Q: What does rev-vdW-DF2 give for HCl on Si-terminated PtSi(011) (cell axes b < a < c) pre-covered with 10.1 Si/nm² (A = 1.58 nm²)?
A: The sum of net atomic Bader charges over the adsorbate is -0.12 e, the ΔΦ<sub>ads</sub> is 0.20 eV and the maximum harmonic vibrational wavenumber of the adsorbate is 2023 cm-1.

Task: estimate the rev-vdW-DF2 result for SiH<sub>3</sub> on Cl-precovered Ru(0001) (5.9 Cl/nm²) (A = 1.02 nm²).
Answer: sum of net atomic Bader charges over the adsorbate 0.36 e, ΔΦ<sub>ads</sub> 0.03 eV and maximum harmonic vibrational wavenumber of the adsorbate 2164 cm-1

Task: estimate the rev-vdW-DF2 result for Ir(hfac)(CO)2 adsorbed on Ir(111) precovered with 5.6 CO per nm² (1.61 nm² cell, hfac: hexafluoroacetylacetonate).
Answer: sum of net atomic Bader charges over the adsorbate -0.59 e, ΔΦ<sub>ads</sub> -0.05 eV and maximum harmonic vibrational wavenumber of the adsorbate 2970 cm-1

Task: estimate the r²SCAN+rVV10 result for Si(OEt)4 adsorbed on a free monolayer of MoS2, with one top S in 16 missing (undissociated, 0.72 molecules/nm²).
Answer: adsorbate charge state from Bader charge analysis (net charge, electron gain negative) -0.02 e and ΔE<sub>vac</sub> on adsorption -0.21 eV

Task: estimate the rev-vdW-DF2 result for AlCl3 on the Al/Sc-terminated (111) surface of Al3Sc at an initial I coverage of 5.2 atoms nm⁻² (simulation cell of 1.16 nm² in the surface plane).
Answer: sum of net atomic Bader charges over the adsorbate -0.12 e, ΔΦ<sub>ads</sub> 0.92 eV and maximum harmonic vibrational wavenumber of the adsorbate 541 cm-1

Q: What does r²SCAN+rVV10 give for TiI4 on TiN(111) with surface NH groups at full coverage in the next nitrogen lattice positions (coverage 1.08 per nm², intact) (remark: an idealized termination)?
A: The adsorbate charge state from Bader charge analysis (net charge, electron gain negative) is -0.58 e, the change in work function on adsorption (ΔΦ) is 2.58 eV and the unsigned net spin moment of the adsorbate by Hirshfeld population analysis is 0.77 μB.

Task: estimate the rev-vdW-DF2 result for Zr(MeCp)(CH3) adsorbed on Si-terminated ZrSi2(021) (axes c < a < b).
Answer: sum of net atomic Bader charges over the adsorbate 0.52 e, change in work function due to adsorption of one adsorbate per 0.92 nm² -0.90 eV and maximum harmonic vibrational wavenumber of the adsorbate 3143 cm-1

Q: What does rev-vdW-DF2 give for cyclo-C(CHCH<sub>3</sub>)CH(O)CHCHCH adsorbed on Rh(100)?
A: The sum of net atomic Bader charges over the adsorbate is -0.52 e, the change in work function due to adsorption of one adsorbate per 1.16 nm² is -0.81 eV and the maximum harmonic vibrational wavenumber of the adsorbate is 3072 cm-1.